Relaxed structures from a DFT study of an O vacancy near the interface of nitrided SiO2 on the polar faces of 4H-SiC

They can include metastable forms and reference structures, such as a clean host or a free molecule. Learned potentials proposed many of the starting structures, and made any amorphous part.

A reaction's end (C83H5N13O61Si122), relaxed in r2SCAN:
284
Lattice="11.0972 0 0 -0.4268 11.089 0 -0.4669 -0.38 26.8402" pbc="T T T"
C 7.997 0.695 0.537
C 6.257 6.5 0.538
C 2.028 2.058 0.716
C 3.268 7.292 0.704
C 0.225 7.95 0.699
C 10.137 2.949 0.765
C 1.2 5.056 0.848
N 8.356 8.781 0.839
N 5.002 1.372 0.912
N 7.09 3.605 0.929
N 5.401 9.557 0.86
N 2.444 10.244 0.938
N 10.54 10.969 0.88
N 4.168 4.272 0.975
N 9.233 5.817 0.955
Si 7.097 10.005 1.237
Si 1.572 0.321 1.35
Si 9.734 1.138 1.292
Si 6.679 1.898 1.328
Si 7.987 7.053 1.264
Si 5.018 7.834 1.255
Si 10.035 9.283 1.269
Si 3.751 2.581 1.366
Si 0.761 3.331 1.417
Si 8.775 4.129 1.401
Si 5.827 4.789 1.354
Si 2.926 5.511 1.419
Si -0.175 6.249 1.45
Si 1.988 8.553 1.355
Si 4.135 10.75 1.353
C 1.569 0.376 3.241
C 9.681 1.137 3.197
C 6.706 1.859 3.221
C 5.847 4.839 3.242
C 7.943 7.048 3.187
C 4.979 7.774 3.175
C 1.984 8.499 3.239
C 10.111 9.236 3.185
C 7.123 10.029 3.166
C 4.135 10.733 3.24
C 3.706 2.587 3.256
C 0.738 3.333 3.283
C 8.823 4.086 3.27
C 2.866 5.563 3.284
C -0.137 6.283 3.298
Si 6.687 8.292 3.825
Si 8.829 10.487 3.826
Si 6.27 0.141 3.862
Si 3.28 0.866 3.885
Si 0.294 1.604 3.876
Si 8.401 2.354 3.87
Si 5.422 3.097 3.869
Si 2.445 3.827 3.904
Si 10.536 4.558 3.906
Si 7.542 5.332 3.877
Si 4.574 6.064 3.88
Si 1.575 6.786 3.899
Si 9.658 7.532 3.857
Si 3.704 9.006 3.856
Si 0.707 9.737 3.865
C 6.688 8.281 5.744
C 8.828 10.482 5.737
C 6.269 0.139 5.766
C 3.283 0.872 5.78
C 0.293 1.607 5.768
C 8.405 2.352 5.766
C 5.427 3.099 5.765
C 2.439 3.834 5.788
C 10.539 4.567 5.787
C 7.548 5.326 5.77
C 4.572 6.062 5.773
C 1.576 6.79 5.788
C 9.669 7.535 5.758
C 3.705 9.003 5.765
C 0.715 9.736 5.763
Si 1.573 0.37 6.39
Si 9.682 1.111 6.38
Si 6.7 1.862 6.398
Si 3.722 2.602 6.397
Si 0.727 3.336 6.398
Si 8.822 4.086 6.388
Si 5.845 4.826 6.402
Si 2.868 5.564 6.402
Si -0.142 6.305 6.391
Si 7.967 7.049 6.396
Si 4.989 7.783 6.401
Si 1.999 8.513 6.41
Si 10.104 9.255 6.391
Si 7.121 9.997 6.387
Si 4.135 10.729 6.402
C 1.578 0.366 8.273
C 9.683 1.106 8.263
C 6.699 1.865 8.293
C 3.728 2.606 8.28
C 0.73 3.34 8.281
C 8.819 4.092 8.265
C 5.842 4.824 8.296
C 2.872 5.565 8.285
C -0.142 6.312 8.274
C 7.973 7.046 8.296
C 4.987 7.779 8.298
C 2 8.513 8.312
C 10.111 9.259 8.291
C 7.12 9.995 8.287
C 4.134 10.729 8.303
Si -0.123 -0.105 8.925
Si 7.979 0.631 8.923
Si 4.992 1.368 8.932
Si 2.029 2.082 8.881
Si 10.087 2.841 8.857
Si 7.124 3.595 8.926
Si 4.139 4.33 8.94
Si 1.157 5.099 8.883
Si 9.26 5.808 8.922
Si 6.266 6.548 8.935
Si 3.283 7.282 8.949
Si 0.285 8.024 8.942
Si 8.405 8.773 8.929
Si 5.414 9.497 8.938
Si 2.424 10.237 8.949
C 2.041 2.072 10.746
C 10.082 2.84 10.71
C 1.161 5.111 10.749
C -0.113 -0.094 10.835
C 7.982 0.637 10.825
C 4.988 1.369 10.832
C 7.133 3.601 10.825
C 9.267 5.805 10.829
C 6.271 6.548 10.836
C 8.409 8.783 10.828
C 5.409 9.488 10.844
C 4.142 4.332 10.856
C 3.275 7.274 10.862
C 0.275 8.021 10.857
C 2.42 10.232 10.866
Si 0.728 3.339 11.152
Si 9.704 1.147 11.432
Si 6.695 1.876 11.442
Si 8.861 4.068 11.434
Si 7.986 7.052 11.437
Si 1.587 0.398 11.502
Si 3.701 2.603 11.466
Si 5.861 4.826 11.48
Si 2.842 5.545 11.495
Si -0.125 6.281 11.489
Si 4.982 7.755 11.495
Si 1.98 8.498 11.492
Si 10.114 9.284 11.475
Si 7.114 10.004 11.454
Si 4.136 10.73 11.467
C 0.733 3.333 12.878
C 9.722 1.175 13.332
C 6.68 1.889 13.316
C 7.996 7.064 13.305
C 7.106 10.016 13.345
C 3.687 2.615 13.381
C 8.899 4.055 13.357
C 5.904 4.837 13.4
C 2.825 5.508 13.446
C 4.966 7.728 13.422
C 1.964 8.488 13.383
C 10.11 9.317 13.389
C 4.134 10.718 13.365
C 1.591 0.421 13.502
C -0.131 6.258 13.452
Si 0.355 1.843 13.902
Si 8.405 2.364 13.927
Si 2.21 3.739 13.899
Si -0.377 4.386 13.905
Si 7.664 5.337 13.931
Si 3.68 8.988 13.941
Si 8.802 10.559 13.947
Si 6.252 0.167 13.96
Si 3.334 0.894 14.027
Si 5.421 3.135 14.002
Si 9.673 7.589 13.967
Si 6.697 8.27 13.976
Si 4.556 5.97 14.073
Si 1.563 6.734 14.106
Si 0.714 9.749 14.08
C 0.728 3.301 15.2
O 7.964 5.459 15.548
H 6.711 8.264 15.457
O 8.394 2.199 15.569
O 3.483 8.948 15.568
O 8.557 10.744 15.585
N 6.303 0.423 15.71
O 3.647 0.982 15.656
O 4.584 5.698 15.722
N 9.504 7.783 15.684
N 5.378 3.118 15.768
N 0.731 9.436 15.832
N 1.629 6.802 15.895
Si 7.931 0.763 16.201
Si 5.064 1.484 16.325
H 0.71 3.276 16.289
Si 2.129 8.447 16.311
Si 9.005 6.318 16.443
O 10.378 5.447 16.715
Si -0.629 8.79 16.717
Si 5.042 4.511 16.759
Si 0.608 6.274 17.227
O 6.178 5.15 17.745
O 7.944 0.876 17.781
O 8.28 6.744 17.794
O 0.014 7.703 17.754
O 2.576 8.433 17.842
O 9.757 9.717 17.845
O 3.946 3.966 17.873
O 4.937 1.561 17.951
Si 6.929 6.327 18.562
O 1.11 5.676 18.679
O 5.998 7.653 18.668
O 0.33 0.655 18.835
Si 4.03 2.633 18.81
O 2.554 2.008 19.003
Si 10.036 10.493 19.234
Si 7.645 0.396 19.285
O 6.071 10.329 19.321
Si 2.491 8.859 19.383
O 2.126 10.434 19.411
Si 1.764 0.75 19.592
Si 5.574 8.817 19.714
O 9.039 -0.189 19.823
O 7.489 5.819 19.989
O 3.986 8.758 19.977
O 7.402 1.745 20.143
Si 0.711 6.387 20.126
O 1.45 7.857 20.135
O 4.61 2.885 20.299
O 10.173 6.234 20.368
O -0.349 9.818 20.566
O 8.979 3.864 20.913
Si 8.799 5.495 20.893
O 6.28 8.397 21.096
O 1.448 0.871 21.191
Si 7.946 2.686 21.359
O 1.352 5.672 21.445
Si 5.164 2.723 21.815
Si 0.248 10.671 21.838
O 6.615 3.445 21.915
O 5.463 1.171 22.194
O 7.662 10.29 22.207
O 8.39 5.959 22.394
O 8.621 1.749 22.5
Si 6.575 9.137 22.481
O 10.563 0.039 22.78
O 1.301 9.903 22.809
O 4.149 3.318 22.912
Si 9 0.255 23.013
Si 1.477 5.846 23.047
O 5.246 9.812 23.097
Si 5.3 0.237 23.502
O 2.563 6.979 23.465
O 7.108 8.041 23.493
O 1.991 4.476 23.702
O 0.059 6.194 23.738
Si 7.723 6.588 23.716
O 3.742 0.277 23.846
Si 3.342 3.784 24.233
Si 2.08 10.388 24.156
H 6.346 3.37 24.474
O 6.614 5.664 24.454
O 8.695 -0.063 24.589
O 6.207 0.71 24.774
O 8.858 6.837 24.812
Si 3.113 7.58 24.86
O 2.669 9.116 24.94
H 5.934 3.013 24.967
O 4.715 7.378 25.016
O 1.546 0.18 25.106
O 2.758 2.569 25.143
O 4.268 4.787 25.122
Si 10.249 6.113 25.076
O 0.035 2.263 25.191
O 8.35 2.299 25.307
O 9.93 4.524 25.373
Si 7.664 0.802 25.506
Si 5.379 5.946 25.465
Si 1.487 1.697 25.681
Si 9.772 2.946 25.779
O 2.502 6.753 26.126
O -0.151 7.137 26.148
H 0.787 4.676 26.598

A reaction's end (C83H5N13O61Si122), relaxed in r2SCAN:
284
Lattice="11.0972 0 0 -0.4268 11.089 0 -0.4669 -0.38 26.8402" pbc="T T T"
C 7.985 0.727 0.531
C 6.26 6.5 0.556
C 2.018 2.061 0.72
C 3.27 7.292 0.702
C 0.223 7.961 0.701
C 10.131 2.963 0.761
N 4.995 1.378 0.919
N 7.082 3.615 0.935
C 1.197 5.064 0.852
N 8.36 8.787 0.863
N 5.392 9.561 0.871
N 2.439 10.251 0.942
N 10.533 10.976 0.885
N 4.162 4.278 0.986
N 9.229 5.825 0.959
Si 7.093 10.018 1.234
Si 9.726 1.151 1.288
Si 6.672 1.909 1.335
Si 7.986 7.059 1.28
Si 5.016 7.836 1.262
Si 10.034 9.291 1.282
Si 1.565 0.327 1.356
Si 3.744 2.586 1.37
Si 0.756 3.338 1.418
Si 8.769 4.138 1.403
Si 5.822 4.794 1.368
Si 2.922 5.516 1.426
Si 1.987 8.558 1.353
Si 4.129 10.757 1.361
Si -0.178 6.257 1.45
C 1.565 0.381 3.246
C 9.676 1.146 3.197
C 6.699 1.867 3.227
C 7.941 7.054 3.197
C 4.977 7.779 3.181
C 1.983 8.504 3.239
C 10.111 9.244 3.195
C 7.119 10.039 3.167
C 4.13 10.739 3.247
C 3.7 2.593 3.26
C 0.733 3.34 3.284
C 8.818 4.094 3.273
C 5.842 4.844 3.252
C 2.863 5.569 3.291
C -0.14 6.291 3.3
Si 6.685 8.3 3.829
Si 8.826 10.496 3.828
Si 6.267 0.149 3.865
Si 3.275 0.872 3.89
Si 0.29 1.611 3.877
Si 8.397 2.361 3.873
Si 5.416 3.103 3.876
Si 2.441 3.833 3.908
Si 10.532 4.566 3.908
Si 7.538 5.338 3.885
Si 4.571 6.07 3.887
Si 1.573 6.792 3.902
Si 9.657 7.539 3.863
Si 3.701 9.011 3.86
Si 0.707 9.743 3.87
C 6.685 8.288 5.747
C 8.825 10.488 5.739
C 6.266 0.145 5.77
C 3.28 0.878 5.784
C 0.29 1.613 5.771
C 8.402 2.358 5.769
C 5.423 3.104 5.771
C 2.436 3.84 5.791
C 10.536 4.574 5.789
C 7.545 5.332 5.776
C 4.569 6.068 5.778
C 1.573 6.796 5.792
C 9.667 7.54 5.763
C 3.702 9.009 5.768
C 0.714 9.741 5.768
Si 1.571 0.375 6.393
Si 9.679 1.117 6.383
Si 6.697 1.868 6.402
Si 3.719 2.607 6.402
Si 0.724 3.341 6.401
Si 8.82 4.092 6.391
Si 5.842 4.832 6.407
Si 2.865 5.569 6.406
Si -0.145 6.311 6.395
Si 7.965 7.055 6.399
Si 4.987 7.789 6.404
Si 1.997 8.518 6.414
Si 10.102 9.261 6.394
Si 7.119 10.004 6.39
Si 4.133 10.735 6.406
C 1.576 0.371 8.276
C 9.681 1.111 8.265
C 6.697 1.87 8.296
C 3.726 2.611 8.284
C 0.728 3.345 8.284
C 8.817 4.097 8.268
C 5.84 4.829 8.3
C 2.87 5.57 8.289
C -0.144 6.317 8.277
C 7.971 7.051 8.299
C 4.986 7.784 8.302
C 1.998 8.518 8.316
C 10.109 9.265 8.294
C 7.118 10 8.29
C 4.132 10.734 8.306
Si -0.125 -0.1 8.927
Si 7.977 0.636 8.925
Si 4.989 1.373 8.935
Si 2.027 2.086 8.884
Si 10.085 2.846 8.86
Si 7.122 3.6 8.928
Si 4.137 4.335 8.944
Si 1.155 5.104 8.886
Si 9.258 5.813 8.924
Si 6.265 6.554 8.938
Si 0.283 8.029 8.945
Si 8.403 8.778 8.931
Si 5.413 9.502 8.941
Si 3.281 7.286 8.953
Si 2.423 10.242 8.952
C 2.039 2.076 10.749
C 10.081 2.845 10.712
C -0.114 -0.091 10.837
C 7.981 0.641 10.826
C 4.986 1.373 10.835
C 7.131 3.605 10.827
C 1.16 5.116 10.752
C 9.265 5.811 10.83
C 6.27 6.553 10.839
C 8.408 8.787 10.831
C 5.408 9.492 10.847
C 4.141 4.336 10.858
C 3.275 7.278 10.865
C 0.274 8.025 10.858
C 2.419 10.235 10.869
Si 0.727 3.343 11.154
Si 9.704 1.152 11.431
Si 6.693 1.88 11.443
Si 8.859 4.074 11.435
Si 7.985 7.057 11.44
Si 1.585 0.402 11.506
Si 3.699 2.607 11.468
Si 5.86 4.83 11.482
Si 2.841 5.549 11.498
Si -0.127 6.285 11.491
Si 4.981 7.759 11.497
Si 1.979 8.501 11.495
Si 10.114 9.287 11.477
Si 7.113 10.008 11.455
Si 4.135 10.734 11.47
C 0.732 3.337 12.88
C 9.723 1.179 13.329
C 6.679 1.893 13.316
C 7.996 7.069 13.309
C 7.107 10.02 13.346
C 3.686 2.618 13.383
C 8.897 4.062 13.357
C 5.902 4.841 13.402
C 2.825 5.51 13.447
C 4.966 7.731 13.424
C 1.963 8.489 13.386
C 10.111 9.319 13.392
C 4.134 10.72 13.368
C 1.591 0.424 13.507
C -0.134 6.261 13.453
Si 0.354 1.846 13.903
Si 8.405 2.369 13.92
Si 2.209 3.742 13.901
Si -0.379 4.39 13.907
Si 7.661 5.342 13.934
Si 3.68 8.989 13.944
Si 8.805 10.562 13.942
Si 6.254 0.171 13.961
Si 3.335 0.897 14.029
Si 5.42 3.138 14.003
Si 9.672 7.594 13.975
Si 6.696 8.275 13.979
Si 4.556 5.972 14.076
Si 1.56 6.734 14.103
Si 0.715 9.75 14.085
C 0.726 3.305 15.202
H 6.709 8.271 15.46
O 8.4 2.207 15.56
O 7.955 5.468 15.551
O 3.483 8.943 15.57
O 8.568 10.747 15.58
N 6.312 0.427 15.712
O 3.652 0.982 15.658
O 4.587 5.7 15.726
N 9.501 7.791 15.693
N 5.38 3.119 15.768
N 0.735 9.432 15.837
N 1.62 6.792 15.889
Si 7.944 0.769 16.189
Si 5.068 1.486 16.325
H 0.707 3.279 16.291
Si 2.129 8.432 16.307
Si 8.993 6.327 16.452
O 10.363 5.448 16.721
Si -0.624 8.793 16.729
Si 5.038 4.508 16.762
Si 0.602 6.266 17.224
O 7.992 0.885 17.766
O 6.175 5.131 17.759
O 8.258 6.752 17.799
O 0.012 7.694 17.757
O 2.582 8.382 17.836
O 3.93 3.962 17.864
O 9.79 9.728 17.867
O 4.935 1.565 17.95
Si 6.914 6.319 18.574
O 1.113 5.662 18.67
O 5.951 7.625 18.669
Si 4.009 2.628 18.8
O 0.257 0.697 18.918
O 2.536 1.988 18.977
Si 7.616 0.365 19.235
O 6.014 10.331 19.188
O 2.044 10.408 19.33
Si 10.004 10.49 19.277
Si 2.458 8.846 19.363
Si 1.738 0.744 19.587
Si 5.534 8.84 19.661
O 8.967 -0.274 19.827
O 7.49 5.823 20.004
O 3.952 8.788 19.971
O 7.359 1.699 20.107
Si 0.714 6.359 20.123
O 1.425 7.844 20.132
O 4.573 2.888 20.295
O 10.18 6.176 20.366
O -0.373 9.836 20.618
O 8.969 3.791 20.825
Si 8.806 5.424 20.873
O 6.285 8.508 21.031
O 1.519 0.841 21.203
Si 7.934 2.632 21.311
O 1.377 5.654 21.439
Si 5.166 2.684 21.79
O 6.618 3.399 21.887
Si 0.279 10.677 21.871
O 5.447 1.116 22.121
O 7.839 10.133 22.311
O 8.598 1.68 22.444
O 8.435 5.787 22.41
Si 6.626 9.094 22.471
O 10.631 0.111 22.83
O 1.319 9.881 22.835
O 4.2 3.242 22.947
Si 9.053 0.24 23.041
Si 1.524 5.836 23.039
O 5.366 9.838 23.154
O 6.998 7.825 23.339
O 2.599 6.981 23.446
Si 5.332 0.256 23.485
O 2.071 4.479 23.695
O 0.115 6.187 23.742
Si 7.741 6.469 23.692
O 3.777 0.245 23.849
Si 3.386 3.737 24.249
Si 2.113 10.366 24.176
O 6.702 5.553 24.539
O 8.717 0.035 24.625
O 6.209 0.874 24.72
O 8.894 6.881 24.727
Si 3.15 7.548 24.854
O 4.745 7.288 24.991
O 2.725 9.093 24.951
O 1.569 0.164 25.118
O 2.748 2.546 25.147
Si 10.272 6.145 25.057
O 0.021 2.262 25.195
O 4.367 4.673 25.15
O 8.313 2.406 25.301
O 9.95 4.561 25.377
H 6.213 9.207 25.45
Si 7.647 0.9 25.498
Si 5.428 5.879 25.487
H 6.953 9.182 25.469
Si 1.474 1.685 25.685
Si 9.768 2.983 25.777
O 2.526 6.723 26.119
O -0.154 7.17 26.143
H 0.787 4.686 26.602

A reaction's end (C83H5N13O61Si122), relaxed in r2SCAN:
284
Lattice="11.0972 0 0 -0.4268 11.089 0 -0.4669 -0.38 26.8402" pbc="T T T"
C 7.973 0.71 0.554
C 2.023 2.058 0.705
C 3.288 7.288 0.734
C 0.177 7.95 0.681
C 10.121 2.939 0.803
N 4.998 1.389 0.927
C 1.205 5.067 0.873
C 6.313 6.606 0.873
N 8.362 8.801 0.9
N 5.392 9.574 0.895
N 2.442 10.253 0.946
N 10.535 10.977 0.908
N 7.085 3.633 0.968
N 4.187 4.306 0.962
N 9.228 5.835 1.006
Si 9.719 1.14 1.319
Si 1.982 8.553 1.328
Si 10.033 9.298 1.308
Si 7.09 10.019 1.272
Si 1.57 0.329 1.371
Si 6.67 1.921 1.354
Si 3.752 2.604 1.358
Si 0.758 3.336 1.423
Si 8.768 4.145 1.433
Si 5.838 4.824 1.416
Si 2.933 5.524 1.444
Si 8.028 7.096 1.427
Si 5.012 7.873 1.363
Si 4.129 10.768 1.375
Si -0.175 6.256 1.469
C 9.673 1.142 3.222
C 6.7 1.873 3.245
C 1.977 8.508 3.232
C 10.115 9.25 3.22
C 7.118 10.042 3.2
C 1.569 0.389 3.257
C 3.703 2.608 3.257
C 0.738 3.341 3.293
C 8.822 4.099 3.301
C 5.846 4.851 3.294
C 2.872 5.572 3.309
C -0.131 6.298 3.321
C 7.979 7.074 3.3
C 4.966 7.805 3.255
C 4.128 10.75 3.261
Si 6.265 0.156 3.886
Si 3.278 0.887 3.897
Si 0.29 1.615 3.89
Si 8.398 2.365 3.893
Si 5.418 3.111 3.895
Si 2.443 3.839 3.919
Si 10.539 4.57 3.924
Si 7.548 5.343 3.926
Si 4.572 6.078 3.92
Si 1.58 6.797 3.913
Si 9.683 7.55 3.919
Si 6.689 8.312 3.883
Si 3.689 9.027 3.889
Si 0.711 9.749 3.88
Si 8.827 10.497 3.856
C 6.267 0.15 5.788
C 3.281 0.887 5.792
C 0.292 1.617 5.782
C 8.404 2.361 5.787
C 5.424 3.107 5.788
C 2.438 3.844 5.802
C 10.541 4.579 5.805
C 7.55 5.334 5.808
C 4.572 6.073 5.805
C 1.579 6.802 5.804
C 9.683 7.547 5.803
C 6.688 8.294 5.786
C 3.696 9.02 5.791
C 0.718 9.747 5.779
C 8.828 10.49 5.762
Si 1.573 0.381 6.401
Si 9.682 1.12 6.398
Si 6.699 1.872 6.418
Si 3.72 2.612 6.414
Si 0.728 3.344 6.412
Si 8.826 4.094 6.41
Si 5.845 4.834 6.426
Si 2.867 5.573 6.42
Si -0.135 6.313 6.416
Si 7.973 7.06 6.425
Si 4.984 7.796 6.425
Si 1.996 8.524 6.431
Si 10.11 9.268 6.417
Si 7.121 10.011 6.413
Si 4.131 10.743 6.42
C 1.578 0.375 8.283
C 9.684 1.114 8.278
C 6.701 1.873 8.309
C 3.728 2.613 8.293
C 0.73 3.346 8.293
C 8.822 4.098 8.284
C 5.843 4.83 8.315
C 2.871 5.571 8.3
C -0.139 6.317 8.294
C 7.976 7.053 8.318
C 4.986 7.787 8.316
C 1.998 8.52 8.328
C 10.113 9.27 8.311
C 7.121 10.005 8.307
C 4.134 10.738 8.316
Si -0.123 -0.096 8.938
Si 7.981 0.639 8.938
Si 4.992 1.377 8.942
Si 2.029 2.089 8.89
Si 10.088 2.847 8.872
Si 7.126 3.602 8.94
Si 1.158 5.103 8.896
Si 9.262 5.813 8.938
Si 6.267 6.556 8.949
Si 8.407 8.781 8.945
Si 4.139 4.336 8.951
Si 3.282 7.288 8.961
Si 0.285 8.03 8.957
Si 5.415 9.505 8.95
Si 2.424 10.245 8.957
C 10.082 2.843 10.723
C -0.114 -0.089 10.845
C 7.985 0.641 10.836
C 4.99 1.375 10.837
C 2.041 2.076 10.752
C 7.135 3.605 10.836
C 1.161 5.113 10.758
C 9.268 5.808 10.841
C 6.272 6.552 10.846
C 8.412 8.786 10.84
C 4.144 4.336 10.86
C 3.276 7.278 10.868
C 0.276 8.025 10.867
C 5.412 9.491 10.851
C 2.42 10.238 10.868
Si 0.728 3.342 11.16
Si 9.705 1.151 11.445
Si 6.697 1.88 11.447
Si 8.862 4.07 11.447
Si 7.987 7.055 11.446
Si 1.585 0.402 11.505
Si 3.701 2.608 11.465
Si 5.862 4.829 11.485
Si 2.842 5.548 11.494
Si -0.124 6.283 11.495
Si 4.984 7.758 11.499
Si 1.982 8.504 11.492
Si 10.115 9.288 11.484
Si 7.118 10.006 11.461
Si 4.138 10.734 11.464
C 0.732 3.334 12.885
C 9.724 1.176 13.347
C 6.684 1.888 13.316
C 7.998 7.063 13.312
C 7.112 10.012 13.348
C 3.687 2.617 13.374
C 8.9 4.054 13.369
C 5.903 4.836 13.402
C 2.824 5.508 13.43
C 4.968 7.727 13.422
C 1.968 8.493 13.376
C 10.112 9.318 13.396
C 4.137 10.718 13.352
C 1.589 0.422 13.495
C -0.129 6.259 13.451
Si 6.257 0.162 13.948
Si 0.357 1.844 13.908
Si 8.404 2.362 13.94
Si 2.212 3.742 13.897
Si -0.375 4.389 13.912
Si 7.662 5.336 13.935
Si 3.686 8.99 13.932
Si 3.331 0.891 14.001
Si 5.422 3.13 13.993
Si 9.677 7.59 13.968
Si 6.698 8.268 13.981
Si 8.804 10.558 13.958
Si 4.549 5.965 14.062
Si 1.57 6.741 14.082
Si 0.72 9.75 14.078
C 0.737 3.305 15.206
H 6.71 8.263 15.462
O 3.63 0.963 15.625
O 8.384 2.19 15.582
O 7.956 5.458 15.55
O 3.497 8.954 15.556
O 8.556 10.739 15.596
N 6.303 0.401 15.692
O 4.54 5.67 15.703
N 9.512 7.784 15.682
N 5.375 3.095 15.755
N 0.747 9.436 15.828
N 1.646 6.805 15.858
Si 7.92 0.751 16.21
Si 5.052 1.45 16.282
H 0.723 3.279 16.296
Si 2.147 8.446 16.299
Si 8.993 6.327 16.442
Si 5.004 4.484 16.735
O 10.367 5.451 16.706
Si -0.607 8.78 16.71
Si 0.631 6.256 17.168
O 6.112 5.17 17.713
O 0.052 7.683 17.727
O 7.91 0.86 17.792
O 3.913 3.902 17.831
O 8.218 6.777 17.758
O 2.621 8.428 17.823
O 9.787 9.692 17.846
O 4.882 1.469 17.891
Si 6.869 6.342 18.524
O 1.215 5.653 18.578
Si 3.999 2.552 18.738
O 5.956 7.668 18.713
O 0.282 0.648 18.889
O 2.517 1.982 19.023
Si 10.02 10.452 19.25
Si 7.627 0.369 19.298
O 6.025 10.333 19.345
Si 2.484 8.846 19.363
O 2.085 10.411 19.383
Si 1.731 0.722 19.618
O 9.001 -0.28 19.804
Si 5.543 8.828 19.768
O 7.436 5.783 19.924
O 10.162 6.138 19.994
Si 0.698 6.363 19.987
O 3.954 8.762 20.024
O 1.437 7.827 20.076
O 7.431 1.711 20.174
O 4.722 2.734 20.158
O -0.374 9.774 20.586
Si 8.832 5.509 20.698
O 8.877 3.89 20.92
O 1.444 0.806 21.226
O 6.253 8.445 21.166
Si 7.897 2.683 21.395
O 1.161 5.675 21.38
Si 5.097 2.462 21.697
Si 0.221 10.615 21.867
O 6.486 3.263 21.989
O 5.433 0.926 22.122
O 8.72 6.248 22.12
O 7.574 10.47 22.169
O 8.689 1.84 22.536
Si 6.653 9.202 22.521
O 3.796 2.85 22.564
O 10.532 -0.003 22.803
O 1.259 9.82 22.833
Si 8.984 0.324 23.029
Si 1.265 5.722 22.988
O 6.368 5.819 23.219
Si 7.773 6.625 23.347
O 5.353 9.722 23.326
O 1.69 4.229 23.418
O 7.489 8.201 23.436
Si 5.289 0.153 23.543
O 2.412 6.753 23.485
Si 3.052 3.49 23.836
O -0.097 6.123 23.754
O 3.731 0.136 23.886
Si 2.068 10.244 24.185
O 4.138 4.548 24.377
Si 5.355 5.589 24.462
O 8.626 -0.004 24.592
O 8.544 6.338 24.731
O 6.139 0.847 24.76
O 4.692 7.065 24.754
Si 3.094 7.377 24.807
O 2.687 8.932 24.889
O 2.587 2.45 24.983
Si 10.079 6.003 25.084
O 1.537 0.021 25.164
O -0.09 2.048 25.212
O 8.253 2.356 25.354
Si 7.59 0.851 25.518
O 10.023 4.417 25.46
H 6.219 5.042 25.496
Si 1.403 1.566 25.668
Si 9.732 2.866 25.822
O -0.39 7.137 26.107
O 2.564 6.641 26.158
H 0.792 4.695 26.624
H 5.898 6.274 26.633
